rhombohedral ordered Ga0.25Al0.75P0.25Sb0.75 in R3m, #160, P_Al^{0} (site 2 of 3), 32-atom simulation cell
functional: HSE06 hybrid DFT
average DOS within approximately ±0.4 eV of the Fermi level: 0.077 states/eV per atom

trigonal MgCd2SeTe2 in P3m1, #156, H_i^{0}, 36-atom simulation cell
functional: r2SCAN meta-GGA
remark: doubtful: the moment doesn't fit the electron count, so bands are partly filled on this k-mesh
net spin magnetisation per cell: 0.778 Bohr magnetons
largest single-site spin moment (m_max): 0.072 Bohr magnetons

InGa3 in P4mm, Cd substituting for In, 1 in 8
functional: HISS
remark: doubtful
average DOS within approximately ±0.4 eV of the Fermi level: 0.339 states/eV per atom

hexagonal BaCuSi in P-6m2, #187, Pd_Cu, site fraction 1/12
functional: MS0
average DOS within approximately ±0.4 eV of the Fermi level: 0.658 states/eV per atom

Sc2RuSn, (110) surface slab, roughly 9 angstroms thick, using the ordered phase's crystallographic axes
functional: HSE06 hybrid DFT
calculated electronic band gap: 0.00 eV

orthorhombic ordered Ga0.2Al0.8P0.8As0.2(100) surface in Imm2, #44, film thickness 3.9 Å
functional: N12-SX
remark: doubtful: it includes the strain energy of another functional's geometry
surface energy: 0.75 J/m^2

trigonal Ba6Pt2Au in P-31m, #162
functional: WC
remark: doubtful: it includes the strain energy of another functional's geometry
formation energy from the elements: -0.48 eV/atom

tetragonal Mn3Pd4Zn in I4/mmm, #139, V_Pd^{0}, 32-atom simulation cell
functional: N12
average DOS within approximately ±0.4 eV of the Fermi level: 0.508 states/eV per atom
degree of spin polarisation around EF: 1.63 %
net spin magnetisation per cell: 0.110 Bohr magnetons
largest single-site spin moment (m_max): 3.811 Bohr magnetons

SrCu2O3 in Cmmm, Sc substituting for Sr, 1 in 9
functional: DFT (PBEsol)
average DOS within approximately ±0.4 eV of the Fermi level: 0.316 states/eV per atom

tetragonal ZnTiN2 in I-42d, #122, V_Zn^{0}, 40 atoms per supercell, pure elements as reference
functional: AM05
remark: doubtful: it includes the strain energy of another functional's geometry
formation energy: 5.31 eV

tetragonal VCo3Si5 in I-4m2, #119, Ni_Co (next to 8 Si), site fraction 1/12
functional: AM05
average DOS within approximately ±0.4 eV of the Fermi level: 0.341 states/eV per atom

trigonal NbMoSi in P31m, #157, Ga_Si (9-fold site), site fraction 1/9
functional: r2SCAN meta-GGA
average DOS within approximately ±0.4 eV of the Fermi level: 0.450 states/eV per atom